Calculated properties

Calculations on the etch step (*Cl)(*PCl)InCl2 → the surface without it + InCl3(g) (InCl3 leaving; once the site has reacted with 3 Cl2) on clean InP(110) (in-plane supercell area: 1.47 nm2) with r²SCAN+rVV10 (remark: it's only for a move to another site; the saddle may be that of another motion) yield a r(In-P) at the TS, bond broken of 2.81 angstrom, a r(Cl-In) at the TS, bond broken of 2.93 angstrom and a lower limit of the imaginary vibrational frequency at the transition state of 64 1/cm.